Calculated properties

According to DFT (r2SCAN), Mo1 Ru1 (space group C2/m, No. 12) has an interband ε2 (3 eV) of 31 and an interband ε2 (5 eV) of 15.
According to DFT (r2SCAN), Li1 Pd1 Sr1 (space group P4/nmm, No. 129) has an interband ε2 (3 eV) of 8.2 and an interband ε2 (5 eV) of 3.3.